First-principles data

Within PET-OMat-S (machine-learned potential), Mo2IrCo [P4/mmm, no. 123] is found to have an elastic constant C44 of 178.0 GPa, a Poisson's ratio (Hill average) of 0.287, a longitudinal speed of sound in a polycrystal of 5.885 km/s, a transverse speed of sound in a polycrystal of 3.218 km/s and an elastic Debye temperature of 443.4 K.
A neutral F vacancy (5-fold site) in Cs2HgF5 [P4/mmm] (32-atom cell) was studied in r²SCAN+SOC, where its density of states within about 0.4 eV of the Fermi level equals 0.393 states/eV per atom.
The neutral V(In) defect in CaInGe [P63/mmc, no. 194] (36-atom supercell, referenced to the pure elements) was studied in DFT-LDA (remark: doubtful: it includes the strain energy of another functional's geometry), where its defect formation energy equals 0.91 eV.
Within HSE12s, the neutral V(Ag) defect in Hf2ZrAgN [P4/mmm, no. 123] (simulation box of 30 atoms) is found to have a density of states within about 0.4 eV of the Fermi level of 0.624 states/eV per atom.
Within DFT (r2SCAN), Ta3Mo2 [I4/mmm, no. 139] is found to have a lattice constant a of 3.229 Å and a lattice constant c of 16.21 Å.
Within DFT (r2SCAN), ScZrZn2 [Fm-3m, no. 225] is found to have a density of states within about 0.4 eV of the Fermi level of 0.766 states/eV per atom.
A (100) slab of ordered In0.8Al0.2Sb [I-4m2, no. 119] (6.9 Å thick film) was studied in hybrid DFT (HSE06), where its mean distance to the nearest neighbour equals 2.784 Å, its distance between the film's outermost nuclei equals 5.177 Å and its shortest distance between two atoms equals 2.661 Å.
The (001) surface of HfNb2Mo8 [C2/m] (20.6 Å film) was studied in OFR2 (remark: doubtful: it includes the strain energy of another functional's geometry), where its surface energy equals 3.20 J/m².
A (100) slab of Ba2Bi [I4/mmm, no. 139] (10.4 Å thick film) was studied in DFT (r2SCAN), where its work function equals 2.07 eV.
SrCuMnSe3 [P21/m] was studied in DFT (PBEsol), where its volume equals 21.2 Å³ per atom.
Within GAM, a (110) slab of NbNi2Sn [Fm-3m, no. 225] (10.8 Å thick film) is found to have a work function of 4.36 eV.
Within DFT (r2SCAN), the Ge(Au) defect in NbAu2 [P6/mmm, no. 191] (1/18 substitution) is found to have a density of states within about 0.4 eV of the Fermi level of 0.534 states/eV per atom.